[GGA-PBEsol] NbVP (P31m), W substituting for V, 1 in 9: N(E) within ~0.4 eV of EF = 0.551 states/eV per atom
[HSE06 hybrid DFT] V₉W₄ (R3̄m), neutral Vac_W defect (15-fold site), 52 atoms/cell: N(E) within ~0.4 eV of EF = 0.566 states/eV per atom
[DFT-LDA] CaY2Au2CuIn3 (Cm), Li substituting for Au, 1 in 6: N(E) within ~0.4 eV of EF = 0.512 states/eV per atom
[optB88-vdW] SnPtS3Te (Cm): N(E) within ~0.4 eV of EF = 0.165 states/eV per atom
[HISS] NbAuAl (I4mm), neutral Au vacancy, 27-atom cell: N(E) within ~0.4 eV of EF = 0.373 states/eV per atom
[GGA-PBEsol] HfFePd₆ (P6₃/mmc), neutral V_Pd defect (site 1 of 2), 32 atoms/cell: N(E) within ~0.4 eV of EF = 0.604 states/eV per atom, spin polarization around the Fermi energy = -29.65 %, M_tot per cell = 16.22 Bohr magnetons, largest local spin magnetic moment μ_spin = 3.403 Bohr magnetons
[HSE06 hybrid DFT] Ir₂PdSi₂ (P4/mbm), neutral V_Ir defect, 40 atoms/cell: N(E) within ~0.4 eV of EF = 0.262 states/eV per atom
[GGA-PBEsol] ZrPtPdIn (F4̄3m), neutral Zr_Pt defect, 32 atoms/cell: N(E) within ~0.4 eV of EF = 0.635 states/eV per atom
[r2SCAN meta-GGA] Pd3S8 (R-3), Se substituting for S (4-fold site), 1 in 24: N(E) within ~0.4 eV of EF = 0.471 states/eV per atom
[DFT-LDA] FePdNi₆ (P6̄m2): N(E) within ~0.4 eV of EF = 1.316 states/eV per atom, spin polarization around the Fermi energy = -54.84 %, largest local spin magnetic moment μ_spin = 2.765 Bohr magnetons
[r2SCAN+rVV10] Ni₆CuIn₅ (P6̄m2): N(E) within ~0.4 eV of EF = 0.527 states/eV per atom
[HISS] NbWCo₄ (P3̄m1), Fe_Co defect (site 1 of 3), 1 out of 24: N(E) within ~0.4 eV of EF = 0.328 states/eV per atom, spin polarization around the Fermi energy = 24.60 %, M_tot per cell = 53.49 Bohr magnetons, largest local spin magnetic moment μ_spin = 3.457 Bohr magnetons
[HISS] A15 V₃Au (Pm3̄n), Al_Au defect, 1 out of 8: N(E) within ~0.4 eV of EF = 0.571 states/eV per atom
[r2SCAN meta-GGA] Ag5Al (Cmmm), neutral Ag vacancy (site 2 of 3), 36-atom cell: N(E) within ~0.4 eV of EF = 0.290 states/eV per atom
[OFR2] Li₈Pb₃ (C2/m): N(E) within ~0.4 eV of EF = 0.234 states/eV per atom
[r2SCAN meta-GGA] rhodium metal, neutral Nᵢ defect, 27 atoms/cell (remark: doubtful: the average over energy may be far from the value at the Fermi level itself, and can even change the other way): N(E) within ~0.4 eV of EF = 1.363 states/eV per atom
[r2SCAN+D3(BJ)-ATM] Ti₅In₆ (Immm): N(E) within ~0.4 eV of EF = 0.733 states/eV per atom
[r2SCAN+SOC] HgGeTe (P3m1), neutral Hg vacancy, 27-atom cell: N(E) within ~0.4 eV of EF = 0.142 states/eV per atom
[HSE06 hybrid DFT] ordered TiNb₄Ge₁.₅Si₁.₅ (P1): N(E) within ~0.4 eV of EF = 0.485 states/eV per atom
[HSE06 hybrid DFT] Ir7Rh3 (P-1): N(E) within ~0.4 eV of EF = 0.771 states/eV per atom
[DFT-LDA] ordered Zr₀.₆₂₅Ti₀.₃₇₅N (P4/mmm), W_Zr defect (site 1 of 3), 20% W doping: N(E) within ~0.4 eV of EF = 0.421 states/eV per atom
[GGA-PBEsol] ScIr₆Si₄ (P6̄m2), As_Si defect (6-fold site), 1 out of 12: N(E) within ~0.4 eV of EF = 0.349 states/eV per atom
[DFT-LDA] Pt₇Cu₅ (Pmm2): N(E) within ~0.4 eV of EF = 0.770 states/eV per atom
[r2SCAN+SOC] Mg₃ZnAl₃Ge₂ (P31m): N(E) within ~0.4 eV of EF = 0.262 states/eV per atom
[r2SCAN meta-GGA] Co₂Al₃ (I4/mmm): N(E) within ~0.4 eV of EF = 0.267 states/eV per atom, spin polarization around the Fermi energy = 46.34 %, largest local spin magnetic moment μ_spin = 0.767 Bohr magnetons
[r2SCAN+SOC] Ge₅SiC (Imm2), In_Ge defect (site 7 of 10), 10% In doping (remark: doubtful): N(E) within ~0.4 eV of EF = 0.133 states/eV per atom
[GGA-PBEsol] YRu₂Ga₂B (P4/mmm), neutral B_Ga defect, 24 atoms/cell: N(E) within ~0.4 eV of EF = 0.352 states/eV per atom
[r2SCAN meta-GGA] HfW₁₁Mo₉C₂₁ (P31m): N(E) within ~0.4 eV of EF = 0.229 states/eV per atom
[r2SCAN meta-GGA] TaPd₁₂Sn₃ (P4/mmm), Ga_Sn defect (site 2 of 2), 1 out of 6: N(E) within ~0.4 eV of EF = 0.223 states/eV per atom
[HSEsol] ZrCuGe (Pnma), Ti_Zr defect, 1 out of 8: N(E) within ~0.4 eV of EF = 0.323 states/eV per atom
[r2SCAN+rVV10] Mn₄Co₅Ni (P4/mmm), neutral V_Ni defect, 40 atoms/cell: N(E) within ~0.4 eV of EF = 0.880 states/eV per atom, spin polarization around the Fermi energy = 12.27 %, M_tot per cell = 79.44 Bohr magnetons, largest local spin magnetic moment μ_spin = 3.299 Bohr magnetons
[r2SCAN meta-GGA] CaMg2Rh (Pnma), neutral Mg-on-Ca antisite, 32-atom cell: N(E) within ~0.4 eV of EF = 0.455 states/eV per atom